DFT results

Ag2Ga2SSe3 (space group C2), (100) surface, 10.9 Å film | hybrid DFT (HSE06) | calculated band gap: 2.3 eV
SrRh₆As₄ (space group P6̄m2, #187), silicon at the arsenic position (9-fold site), substitution level 1/12 | r2SCAN+SOC | density of states within about 0.4 eV of the Fermi level: 0.450 states/eV per atom
Mg3ZrIr4 (space group P4/mmm), neutral Mg vacancy (site 3 of 3), 32-atom cell, from the pure elements | DFT (r2SCAN) | formation energy: 3.6 eV
Hf₆PtGe₂ (space group P31m, #157), gold at the platinum position, substitution level 1/6 | r2SCAN+SOC (remark: doubtful: it includes the strain energy of another functional's geometry) | substitution energy: 1.3 eV
In4Al3P6As (space group R3m) | DFT (r2SCAN) | lattice constant a: 4.065 Å | lattice constant c: 69.85 Å
GaAl3As4 (space group R3m), neutral Al vacancy (site 3 of 6), 48-atom cell | DFT (r2SCAN) | mean outward shift of the defect site's first shell of neighbours: -0.148 Å | largest shift of a host atom: 0.159 Å
CoNi₂Ga₃(110) surface (space group P4/mmm, #123), film 8.0 angstroms in thickness | HSEsol (remark: doubtful: it includes the strain energy of another functional's geometry) | surface energy: 1.7 J/m²
Ba₂MgGa₄Al₃ (space group P4̄m2, #115) | DFT (r2SCAN) | density of states within about 0.4 eV of the Fermi level: 0.291 states/eV per atom
In₄AlPAs₄ (space group I4̄m2, #119) | hybrid DFT (HSE06) | lattice constant a: 4.228 Å | lattice constant c: 29.89 Å | density: 5.079 g/cm³ | mean distance to the nearest neighbour: 2.569 Å | shortest distance between two atoms: 2.496 Å
Mo7Ni (space group Im-3m), Pd substituting for Ni, 1 in 4 | DFT (PBEsol) | lattice constant a: 6.200 Å | mean distance from the doped site to its 8 nearest neighbours: 2.739 Å | change in volume per atom: 0.754 %
Pt₃Ni(110) surface (space group Pmmm, #47), film 6.6 angstroms in thickness | r2SCAN+rVV10 | calculated band gap: 0.0 eV
Ti4ZnInN2 (space group P-6m2), neutral Ti-on-In antisite, 32-atom cell | v2-sregTM | density of states within about 0.4 eV of the Fermi level: 0.597 states/eV per atom
RuRhCo(100) surface (space group I4mm, #107), film 9.2 angstroms in thickness | DFT (PBEsol) (remark: doubtful) | net magnetic moment: 0.5 μB per atom
In₂PAs(100) surface (space group Pca2₁, #29), film 3.6 angstroms in thickness | hybrid DFT (HSE06) | ionization potential: 5.8 eV
Ag₄Zn₅ (space group I4/mmm, #139) | DFT (PBEsol) (remark: without LO-TO splitting) | highest zone-center phonon frequency: 184 cm⁻¹
Mo₅B₂P (space group I4/mcm, #140), tantalum at the molybdenum position (site 3 of 3), x_Ta = 5% | hybrid DFT (HSE06) | density of states within about 0.4 eV of the Fermi level: 0.491 states/eV per atom
Ni7AgB4 (space group Immm), close pair | SCAN+rVV10 (remark: doubtful: it includes the strain energy of another functional's geometry) | interaction energy of the pair (negative for attraction): -0.106 eV
Mg₂MnIr₅B₂ (space group P4/mbm, #127), copper at the iridium position (4-fold site), substitution level 1/20 | hybrid DFT (HSE06) (remark: not the ground state) | substitution energy: 1.2 eV
Ga₂SSeTe(010) surface (space group Cc, #9), film 6.9 angstroms in thickness | hybrid DFT (HSE06) | electron affinity: 4.1 eV
NiSiSe (space group Pca21) | hybrid DFT (HSE06) | calculated smallest direct gap: 0.881 eV | hole mass (harmonic mean over directions): 0.291 m_e
YSc₂Al (space group P4/mmm, #123), hafnium at the yttrium position, substitution level 1/8 | DFT (PBEsol) | substitution energy: 0.0 eV
BaCo₂Ga₅(010) surface (space group Immm, #71), film 17.2 angstroms in thickness | DFT (PBEsol) | work function: 3.8 eV
TaMo (space group P4/nmm), neutral O interstitial, 32-atom cell | DFT (r2SCAN) | density of states within about 0.4 eV of the Fermi level: 0.629 states/eV per atom
lithium hexachloroiridate(IV) (space group R3̄, #148), sulfur at the chlorine position, x_S = 16.7% | r2SCAN+rVV10 | density of states within about 0.4 eV of the Fermi level: 0.058 states/eV per atom | spin polarisation near the Fermi level: -47.22 % | net spin moment of the cell: 2 μB | largest spin moment on one atom: 0.724 μB
Ti₆In₂N, (111)-oriented slab, thickness: approx. 10 Å, indexing: ordered cell, substitution: Sc for outermost In | DFT (r2SCAN) | density of states within about 0.2 eV of the Fermi level: 0.962 states/eV per atom | spin polarisation near the Fermi level: 15.81 % | largest spin moment on one atom: 0.726 μB
chalcopyrite AgAlS2 (space group I-42d), Re substituting for Ag, 1 in 8 | DFT (PBEsol) | substitution energy: 4.5 eV
Mg₃Cd₂Zn₃Se₈ (space group Pm, #6), gallium at the zinc position (site 2 of 3), substitution level 1/6 | HSE12s (remark: doubtful) | calculated widest gap near the Fermi level: 1.550 eV | net spin moment of the cell: 0.500 μB | largest spin moment on one atom: 0.087 μB
UCo(110) surface (space group I2₁3, #199), film 8.8 angstroms in thickness | PBEsol+SOC (remark: doubtful) | surface energy: 2.2 J/m²
Mg₅CdS₆(010) surface (space group C2/m, #12), film 5.5 angstroms in thickness | DFT (r2SCAN) | electron affinity: 3.7 eV
In2Ga2AlSb5 (space group I-4m2), (100) surface, 8.9 Å film | HSE12s | calculated smallest direct gap: 1.155 eV
TaW₅Mo (space group Fmm2, #42) | EAM (force field) (remark: without LO-TO splitting) | highest zone-center phonon frequency: 254 cm⁻¹
FePd₂Zn, (110)-oriented slab, ~8 Å thick, outermost Zn replaced by In | DFT (r2SCAN) | net magnetic moment: 0.9 μB per atom